{"formula": "YGaAlN3", "sg": "Cc", "xc": "PBE", "a [Å]": 10.27, "b-axis lattice constant [Å]": 5.856, "length of lattice vector c [Å]": 5.223, "crystal density [g/cm³]": 4.814, "average nearest-neighbor distance ⟨dNN⟩ [Å]": 1.973, "angle β between the conventional lattice vectors a and c [°]": 90.03}
{"formula": "Fe3Co2Ni intermetallic", "sg": "#123", "xc": "PBE", "a [Å]": 2.866, "length of lattice vector c [Å]": 8.406, "crystal density [g/cm³]": 8.276, "average nearest-neighbor distance ⟨dNN⟩ [Å]": 2.457, "separation of the closest pair of atoms [Å]": 2.451}
{"formula": "beta-tin Si", "sg": "I41/amd", "case": "In substituting for Si, 3.12% In", "xc": "PBEsol", "a [Å]": 4.787, "length of lattice vector c [Å]": 2.694, "doped-site bond distance d_avg, averaged over the 6 nearest neighbours [Å]": 2.763, "relative variation of the volume per atom [%]": 2.681}
{"formula": "Al2AsSb", "sg": "#115", "case": "Te atom occupying an As lattice site, 1 out of 8", "xc": "PBEsol", "a [Å]": 4.228, "length of lattice vector c [Å]": 5.877, "doped-site bond distance d_avg, averaged over the 4 nearest neighbours [Å]": 2.746, "relative variation of the volume per atom [%]": 1.427}
{"formula": "indium aluminum antimonide InAlSb2", "sg": "#25", "case": "Zn atom occupying an In lattice site, 1 out of 8", "xc": "PBE", "a [Å]": 5.462, "b-axis lattice constant [Å]": 5.780, "length of lattice vector c [Å]": 3.247, "doped-site bond distance d_avg, averaged over the 8 nearest neighbours [Å]": 3.039, "relative variation of the volume per atom [%]": -1.511}
{"formula": "scandium indium aluminum nitride Sc2In3AlN6", "sg": "#6", "case": "Ga atom occupying an In lattice site (site 2 of 3), 1 out of 6", "xc": "r2SCAN", "a [Å]": 5.499, "b-axis lattice constant [Å]": 3.196, "length of lattice vector c [Å]": 7.866, "doped-site bond distance d_avg, averaged over the 6 nearest neighbours [Å]": 2.308, "relative variation of the volume per atom [%]": -0.504}
{"formula": "BST50", "sg": "#107", "case": "Sb atom occupying a Ti lattice site, 1 out of 6", "xc": "PBE", "a [Å]": 5.658, "doped-site bond distance d_avg, averaged over the 5 nearest neighbours [Å]": 1.999}
{"formula": "HfZr intermetallic", "sg": "#187", "case": "Ta atom occupying a Hf lattice site, 1 out of 18", "xc": "PBEsol", "a [Å]": 3.164, "length of lattice vector c [Å]": 5.049, "doped-site bond distance d_avg, averaged over the 12 nearest neighbours [Å]": 3.111, "relative variation of the volume per atom [%]": -0.571}